Simulation summary

Compound & Symmetry & Theory & Density of states within about 0.4 eV of the Fermi level [states/eV per atom] & Highest zone-centre vibration of the computed cell [cm⁻¹] & Energy of mixing from Nb4Mo3Pt and Ta4Mo3Pt in the Pmmm structure [meV/atom] \\
\hline
intermetallic TaNb$_3$Mo$_3$Pt & Pmmm, No. 47 & r2SCAN & 0.675 & 252.8 & -1.548 \\